According to HSE06, Li4UO5 (I4/m) (+2.25% biaxial strain in the (001) plane) has a calculated E_gap of 4.14 eV.